Compound & Symmetry & Case & Theory & Remark & Result \\
\hline
STGS & P321 & - & HSE06 hybrid DFT & - & electronic permittivity 3.10; refractive index 1.76; birefringence 0.051; reflectance below the gap 0.076; electronic polarisability 29.9 Å³ per formula unit \\
Ba2AlH7 & C2/c & electrons & HSE06+SOC & - & Seebeck coefficient at 300 K (doping 1e+18 per cm³) -609 μV/K; Seebeck coefficient at 300 K (doping 1e+19 per cm³) -411 μV/K; Seebeck coefficient at 300 K (doping 1e+20 per cm³) -219 μV/K; Seebeck coefficient at 300 K (doping 1e+21 per cm³) -63 μV/K \\
LiLa(CN$_2$)$_2$ & P2$_1$/m & - & r2SCAN meta-GGA & - & static dielectric constant 11 \\
Mg2ZnS3 & Cc & - & r2SCAN meta-GGA & - & strongest infrared line 345 cm-1; strongest infrared line's intensity 399 km/mol; total infrared intensity 2086 km/mol; highest polar longitudinal frequency 418 cm-1 \\
Cd$_2$TeS & R3m & - & HSE06+SOC & - & undoped conductivity over relaxation time (300 K) 1e-05 ×10¹⁸ per Ω m s; undoped conductivity over relaxation time (600 K) 0.0090 ×10¹⁸ per Ω m s; undoped conductivity over relaxation time (900 K) 0.11 ×10¹⁸ per Ω m s \\
LuPdAs & P-62m & - & r2SCAN+SOC & The undoped crystal's own electrons and holes change the coefficient by 10 μV/K or more up to 10²⁰ per cm³ at 300 K, up to 10²¹ at 600 K and up to 10²¹ at 900 K, and the second set's often at heavier doping and lower temperature too. Those values, of which some even have their sign reversed, hang on the overlap, and on giving electrons and holes the same relaxation time. r2SCAN can close a real gap. HSE06 gives these bands no gap & undoped Seebeck coefficient with scattering by density of states (300 K) -3 μV/K; undoped Seebeck coefficient with scattering by density of states (600 K) 0 μV/K; undoped Seebeck coefficient with scattering by density of states (900 K) 9 μV/K \\
YBiTe$_3$ & R3m & - & r2SCAN and r2SCAN+rVV10 & - & largest Pockels coefficient 20.7 pm/V; largest n3r 732 pm/V; largest n3r over the permittivity along the field 46.6 pm/V \\
Cs$_2$TlBiF$_6$ & Fm-3m & electrons in the conduction band & HSE06+SOC & - & highest power factor over relaxation time (300 K) 2.7 ×10¹⁰ W/(m K² s); highest power factor over relaxation time (600 K) 7.3 ×10¹⁰ W/(m K² s); highest power factor over relaxation time (900 K) 13 ×10¹⁰ W/(m K² s) \\
Mn$_3$Nb$_6$O$_{11}$ & P-3m1 & - & r2SCAN+U & - & rms displacement at 298 K (Mn, c) 0.066 Å; rms displacement at 298 K (Mn, perpendicular to c) 0.080 Å; rms displacement at 298 K (Nb, c) 0.055 Å; rms displacement at 298 K (Nb, perpendicular to c) 0.054 Å; rms displacement at 298 K (O, c) 0.072 Å; rms displacement at 298 K (O, perpendicular to c) 0.073 Å \\
BiCoIrO$_6$ & P4$_2$nm & - & r2SCAN+U & - & vibrational free energy (50 K) 65 meV/atom; vibrational free energy (100 K) 63 meV/atom; vibrational free energy (200 K) 54 meV/atom; vibrational free energy (298 K) 38 meV/atom; vibrational free energy (600 K) -50 meV/atom; vibrational free energy (1000 K) -221 meV/atom \\
Sr$_3$Ga$_3$SbSi$_2$O$_{14}$ & P321 & at 300 K & r2SCAN meta-GGA & - & lattice thermal conductivity 2.0 W/(m K); isotopically pure lattice thermal conductivity 2.0 W/(m K); lattice thermal conductivity in 100 nm grains 1.7 W/(m K); lattice thermal diffusivity 0.86 mm²/s; isochoric heat capacity 2.28 MJ/(m³ K); heat capacity weighted anharmonic linewidth percent of frequency 2.6 \\
BaSm$_2$O$_4$ & Pnma & at 600 K & r2SCAN meta-GGA & - & median speed (heat carriers along the best direction) 1.9 km/s; median lifetime (heat carriers along the best direction) 2.4 ps \\